Simulation summary

With DFT (PBEsol), we obtain for MnRh2Ti (Fm-3m) (on the lattice of MnRh2Ga) (remark: doubtful) an average vF of 3.723 10⁵ m/s.
Calculations on Pd2PtSn (P4/mmm) ((001) in-plane biaxial strain of -4.5%, no out-of-plane cell relaxation) with HSE06 hybrid DFT yield an average vF of 2.983 10⁵ m/s, a strain-induced change in total energy of 100.1 meV per atom and a ⟨σ∥⟩ (tension positive) of -25.23 GPa.